Calculated properties

| Formula | System | Theory | Remark | E_ads before reaction (negative = bound) [eV] | net reaction energy including product desorption, from separated reactants to separated products [eV] | Reaction energy for the lowest-energy site found, between separated reactants and separated products [eV] | Reaction energy to the adsorbed product state, referenced to the separated reactants, before desorption [eV] | Energy cost of desorbing the gaseous product from the surface [eV] |
|---|---|---|---|---|---|---|---|---|
| α-cristobalite SiO2(101) with 4.9 Q3 silanols (single Si-OH) per nm² | reaction O-H* + VCl4 → O-VCl3* + HCl (first ligand exchange), cell cross-section 1.63 nm² parallel to the surface | HSE06-D3(BJ)//r2SCAN+rVV10 | not checked against measurements | -0.72 | -0.17 | -0.33 | -0.48 | 0.31 |